Simulation summary

We ran r2SCAN on substitutionally Hf-doped MgZnO₂ (Pmc21, 6.25% of Mg sites, 1.3×10²¹ cm⁻³) (ordered alloy, neutral dopants in a periodic supercell, undoped r2SCAN lattice parameters, without SOC) (remark: not checked against measurements) and found that its mean energy of the Hf d level in the conduction band (above the valence band edge) is 5.85 eV, its bottom of the Hf d level in the conduction band (above the valence band edge) is 5.48 eV, its top of the Hf d level in the conduction band (above the valence band edge) is 7.13 eV, its filling of the Hf d level in the conduction band is 0.0 % and its share on Hf of the Hf d level in the conduction band is 49 %.